{"formula": "bare W(110)", "case": "reaction Si(OH)(OtBu)3 → Si(OtBu)3* + OH* (Si(OH)(OtBu)3 = tris(tert-butoxy)(hydroxy)silane) at a full inhibitor layer of (dimethylamino)trimethylsilane (bound by SiMe3(NMe2) → SiC5H14N* + ½ H2; 2.0 per nm²), less one molecule per cell,, 1.48 nm² cell, gas at 10 Pa", "xc": "transition-state theory on optB88-vdW//r2SCAN+rVV10", "remark": "not checked against measurements; with estimated vibrations", "Arrhenius activation energy of the reaction from the adsorbed state (250 °C) [eV]": 1.48, "log10 of the rate constant of the reaction from the adsorbed state in s⁻¹ (250 °C)": -2.8, "log10 of the reverse rate constant in s⁻¹ (250 °C)": 2.5, "log10 of the forward rate per site in s⁻¹, ignoring the reverse reaction (250 °C)": -3.4}